At the MACE-MPA-0 (machine-learned potential) level, PbSi5 in P3m1 (+1.2% uniaxial strain along [0001]) shows an elastic strain energy of 1.020 meV/atom and a uniaxial stress (tension positive) of 1.155 GPa.
According to DFT-PBEsol, Cr3Si in Pm-3n has a formation energy of -0.40 eV/atom. In experiments on it, the formation enthalpy is -33.7 kcal/mol (298 K).
At the PET-MAD-S 1.6 (machine-learned potential) level, Zn6P3As in R-3m (remark: without LO-TO splitting) shows a highest-frequency Γ mode without LO–TO splitting of 326 cm⁻¹.
According to B3PW91, Hg3SeTe2 in P3m1 has a theoretical band-gap energy of 0.00 eV.
According to HSEsol, ottemannite Sn2S3 (+2% biaxial strain parallel to (010)) has a theoretical Eg^dir of 1.344 eV.
At the PET-OMAD-S (machine-learned potential) level, VW3CN3 in Cm shows a frequency of the lowest Γ-point optical mode (negative values denote imaginary frequencies) of 112.5 cm⁻¹.
At the MACE-MPA-0 (machine-learned potential) level, ScY2AlO6 in R3 shows a volume per atom of 12.4 A^3/atom.
At the CHGNet 0.3.0 (machine-learned potential) level, GeSiO4 in Pc (+3% biaxial strain in the (001) plane) shows an elastic strain energy of 4.531 meV/atom and an average in-plane stress (σxx + σyy)/2 (tensile > 0) of 1.526 GPa.
At the DFT-PBE level, GeSi2O6 in C2 (+1.5% biaxial strain parallel to (010)) shows an effective mass of electrons of 0.55 m_e.
At the PBE+D3(BJ) level, HfPtS4 in P2/m (+2.4% biaxial strain parallel to (100)) shows an elastic strain energy of 9.909 meV/atom and an average in-plane stress (σxx + σyy)/2 (tensile > 0) of 3.341 GPa.
At the DFT (LDA) level, a 2D sheet of Bi5SbSeTe8 shows an electron affinity χ of 4.71 eV.
According to HSE06@PBE, MgSnO2 in Imma has a theoretical Eg^dir of 2.485 eV.
According to DFT-r2SCAN, CoNi3Si8 in P4/mmm has a volume per atom of 12.8 A^3/atom.
According to DFT-PBE, Mo2Ni3Sn in P63/mmc has a maximum spin magnetic moment on a single atom of 0.150 μB.
According to r2SCAN+rVV10, SnGe3Se2Te2 in Pm has a hole eff. mass (directional harmonic avg.) of 0.214 m_e.
According to PET-OMat-S (machine-learned potential), Cu3Au-type HfRh3 (remark: without LO-TO splitting) has a highest-frequency Γ mode without LO–TO splitting of 200 cm⁻¹.